Simulation summary

1. ZnO (P63mc) with Bi on 2.78% of the Zn sites (1.2×10²¹ cm⁻³), periodic array of neutral dopants, at the undoped r2SCAN lattice: r²SCAN (remark: not checked against measurements) ⟨Δa/a⟩ expected on full cell relaxation 0.640 %, fractional change in the c lattice constant if the supercell were relaxed 0.796 %, linear strain transverse to c on releasing the cell constraint 0.561 %, relative change in lattice parameter per unit dopant concentration 5.44 Å³, calculated change in E_g due only to the lattice strain from the dopants -0.031 eV